DFT results

According to r2SCAN, Re on Co's site in CoSi2 in Fm-3m (remark: not checked against measurements) has a formation energy relative to that of Re's most stable site (extreme Co-rich limit, where a native defect costs no energy) of 1.19 eV, a formation energy relative to that of Re's most stable site (extreme Si-rich limit, where a native defect costs no energy) of 0.17 eV and a formation energy relative to that of Re's most stable site (chemical potentials midway between their two extremes) of 0.64 eV.